Computed values

At the LAK on r²SCAN geometries level, an O atom (bonded to 2 In and 2 Zn; 3.80 Å from the defect) at interstitial H (charge +1; as a hydroxyl; nearest metals Ga at 2.3 Å, Zn at 2.6 Å, In at 2.8 Å, In at 2.9 Å and In at 3.0 Å) in amorphous InGaZnO4 (remark: such values missed their lab check; a learned potential made the glass; includes a lasting rearrangement of the glass) shows a ¹⁷O QCC (C_Q) of -2.96 MHz.